Calculated properties

With DFT (r2SCAN), we obtain for monoclinic KNd(SO₄)₂ [C2/m] a bulk modulus K of 71 GPa.